First-principles data

- monoclinic HfO2(-111) fluorinated to 18.3 F atoms/nm², surface F atom (bonded to 2 Hf; 0.2 Å below the adsorbate-free surface's top heavy atom; one of 3 alike) beside intact adsorbed SiMe2(NMe2)2, adsorbed at a surface density of 0.76 × 10¹⁴ per cm²: r2SCAN+rVV10 (remark: the surface is metastable, as it has a lower form; a bond of the surface opens) F-Hf bond length (min) 2.14 Å, F-Hf bond length (max) 2.15 Å